DFT results

Calculations on Ba1 Br6 Ni1 Zn1 (space group P312, trigonal) with DFT (PBEsol) yield a formation energy from the elements of -1.21 eV per atom.